Within r2SCAN, LaCu₂Si₂ (I4/mmm, #139) is found to have an a of 4.153 Å and a lattice parameter c of 9.875 Å. In the lab, it shows a = 4.152, c = 9.932 Å (ThCr2Si2 type, powder, 300 K, X-ray diffraction). Within PBE, Nb₂O₅ (Pbam, #55) is found to have an a of 5.737 Å, a lattice parameter b of 12.15 Å and a lattice parameter c of 3.588 Å. Arsenic incorporated on the silicon sublattice (As_{Si}) (next to 3 Ge, 2 Si and 5 W) in W₃GeSi₅ (Fmm2, #42) (1/15 substitution) was studied in PBE, where its a equals 4.608 Å, its lattice parameter b equals 13.83 Å, its lattice parameter c equals 7.978 Å, its average bond length at the dopant site (10 nearest neighbors) equals 2.687 Å and its volumetric strain based on volume per atom equals 0.969 %. Within PBEsol, tin incorporated on the aluminum sublattice (Sn_{Al}) in Ti₄Al₂CN (P-3m1, #164) (1/8 substitution) is found to have an a of 3.012 Å, a lattice parameter c of 13.60 Å, an average bond length at the dopant site (12 nearest neighbors) of 2.941 Å and a volumetric strain based on volume per atom of 0.761 %. Phosphorus incorporated on the sulfur sublattice (P_{S}) (site 5 of 6) in WMoS₃Se (P3m1, #156) (1/18 substitution) was studied in PBE+D3(BJ), where its a equals 3.188 Å, its lattice parameter c equals 24.33 Å, its average bond length at the dopant site (3 nearest neighbors) equals 2.430 Å and its volumetric strain based on volume per atom equals -0.545 %. Within LDA, ordered Hf₀.₂₅Ti₀.₇₅Si₂ (C222, #21) is found to have an a of 8.225 Å, a lattice parameter b of 8.542 Å and a lattice parameter c of 4.789 Å. Within r2SCAN, CsRbKCrF₆ (F-43m, #216) is found to have an a of 8.904 Å. Within r2SCAN, nitrogen incorporated on the carbon sublattice (N_{C}) in Y₃C₂I (P-3m1, #164) (1/8 substitution) is found to have an a of 3.723 Å, a lattice parameter c of 10.36 Å, an average bond length at the dopant site (6 nearest neighbors) of 2.546 Å and a volumetric strain based on volume per atom of -1.282 %. Within PBE, Ge3Si5 (Pm) is found to have an a of 6.821 Å, a lattice parameter b of 3.948 Å, a lattice parameter c of 6.827 Å and a cell angle beta (conventional cell) of 109.4 °. Within PBE+D3(BJ), 4H-SnSe₂ is found to have an a of 3.839 Å, a lattice parameter c of 12.02 Å, a mass per unit volume of 5.990 g/cm^3, a nearest-neighbor distance averaged over all atoms of 2.732 Å and a mean interlayer distance of 6.009 Å. Measurements on SnSe2 (trigonal, P-3m1) find a density of 6.01 g/cm³. Within PBE, HfZrTiN₃ (C2, #5) is found to have an a of 5.484 Å, a lattice parameter b of 9.502 Å, a lattice parameter c of 3.166 Å, a mass per unit volume of 8.862 g/cm^3, a nearest-neighbor distance averaged over all atoms of 2.211 Å and a mean separation ⟨d⟩ between titanium and its 6 closest neighbors of 2.224 Å. Within r²SCAN+D3(BJ), MoReS₄ (Cc, #9) is found to have an a of 12.75 Å, a lattice parameter b of 6.369 Å, a lattice parameter c of 5.468 Å, a mass per unit volume of 6.410 g/cm^3, a nearest-neighbor distance averaged over all atoms of 2.376 Å and a cell angle beta (conventional cell) of 106.7 °. Nickel incorporated on the cobalt sublattice (Ni_{Co}) in Be₂MnCo (Fm-3m, #225) (1/8 substitution) was studied in PBEsol, where its a equals 5.250 Å, its average bond length at the dopant site (8 nearest neighbors) equals 2.275 Å and its volumetric strain based on volume per atom equals 0.201 %. Pt2Mo-type MoNi2 (Immm) was studied in PBEsol, where its a equals 2.590 Å, its lattice parameter b equals 3.613 Å, its lattice parameter c equals 7.616 Å, its mass per unit volume equals 9.938 g/cm^3, its nearest-neighbor distance averaged over all atoms equals 2.519 Å and its minimum distance between any two atoms equals 2.519 Å. α-LiBi was studied in PBEsol, where its a equals 3.330 Å, its lattice parameter c equals 4.165 Å, its mass per unit volume equals 7.762 g/cm^3, its nearest-neighbor distance averaged over all atoms equals 3.144 Å and its minimum distance between any two atoms equals 3.144 Å. In the lab, it shows a = 4.75 Å (L1_0, face-centred tetragonal cell) and a density of 7.43 g/cm³ (tetragonal, X-ray). Ge₅Si₇ (P3m1, #156) was studied in PBEsol, where its a equals 3.898 Å and its lattice parameter c equals 19.33 Å. Within PBE, TiWCN (P3m1) is found to have an a of 2.917 Å and a lattice parameter c of 5.612 Å. Nickel incorporated on the ruthenium sublattice (Ni_{Ru}) in Ru₂Pt (Immm, #71) (1/18 substitution) was studied in PBE, where its a equals 2.721 Å, its lattice parameter b equals 3.822 Å, its lattice parameter c equals 8.254 Å, its average bond length at the dopant site (12 nearest neighbors) equals 2.730 Å and its volumetric strain based on volume per atom equals -0.601 %. Phosphorus incorporated on the sulfur sublattice (P_{S}) (site 1 of 3) in ordered MoS₁.₅Se₀.₅ (P3m1, #156) (1/12 substitution) was studied in PBE+D3(BJ), where its a equals 3.191 Å, its lattice parameter c equals 11.98 Å, its average bond length at the dopant site (3 nearest neighbors) equals 2.418 Å and its volumetric strain based on volume per atom equals -1.193 %. Fe₆Co₅Ni (Pmmm, #47) was studied in PBE, where its a equals 2.855 Å, its lattice parameter b equals 5.692 Å and its lattice parameter c equals 8.508 Å. Boron incorporated on the carbon sublattice (B_{C}) in cubic Ti₂C (12.5% B-doped) was studied in r2SCAN, where its a equals 8.658 Å, its average bond length at the dopant site (6 nearest neighbors) equals 2.160 Å and its volumetric strain based on volume per atom equals 1.044 %. Within r2SCAN, selenium incorporated on the chlorine sublattice (Se_{Cl}) in monoclinic KO₃Cl (1/8 substitution) is found to have an a of 4.651 Å, a lattice parameter b of 5.616 Å, a lattice parameter c of 6.915 Å, an average bond length at the dopant site (3 nearest neighbors) of 1.656 Å and a volumetric strain based on volume per atom of 1.108 %. Within PBEsol, HfCoPt6 (P4/mmm) is found to have an a of 3.919 Å and a lattice parameter c of 7.812 Å. Within PBE, cadmium incorporated on the aluminum sublattice (Cd_{Al}) (site 2 of 2) in InGaAl₂O₆ (R3, #146) (1/8 substitution) is found to have an a of 5.121 Å, a lattice parameter c of 13.91 Å, an average bond length at the dopant site (6 nearest neighbors) of 2.243 Å and a volumetric strain based on volume per atom of 3.986 %.